Calculated properties

| formula | symmetry | method | energy of formation [eV per atom] |
|---|---|---|---|
| Pt2NCl | P-4m2 | PBEsol | 0.3 |
| NbTiN2 | P-6m2 | PBEsol | -1.5 |